Simulation summary

Calculations on Au_Ti in tetragonal SrTiO3 (charge +1, atom: Au with 6 O at 1.98 Å, part of the defect) with HSE06 ΔSCF on r2SCAN geometries (remark: such values missed their lab check, which had only other elements; the frozen core may make Au's shifts too large) yield a ΔEB(Au 4f) relative to Au_Ti (q = -3) of 4.96 eV.